Calculated properties

compound; space group; method; heat of formation [eV/atom]
SiTcV2; F-43m; GGA-PBEsol; -0.4
strontium scandate; Fd-3m; GGA-PBEsol; -3.4
Cu2Ge3La6Ni; P21/m; r²SCAN; -0.6
YBO3; R-3c; HSE06; -3.2
KNbTe2; P31m; r2SCAN+rVV10; -0.8
AcCu8In7O16; P2/m; HSE06; -1.3
ordered Mg0.5Zn0.5As; Pca21; r2SCAN+rVV10; -0.4
Ba2CaBiO6; Fm-3m; r2SCAN+rVV10; -2.3
VW; Pm-3m; GGA-PBEsol; -0.1
CrO8SiW; C2221; r2SCAN+rVV10; -2.2
Al7Be2O18RbV2; R-3m; r²SCAN; -3.0
BiRhSb; P21/c; r2SCAN+rVV10; -0.4
Bi2SiSr8Te3; C2; r2SCAN+rVV10; -1.4
Heusler Pd2SnTi; -; r²SCAN; -0.6
Cu2GeHgS2Te2; Fmm2; r²SCAN; -0.2
Al7F24Pt; P-1; r²SCAN; -3.5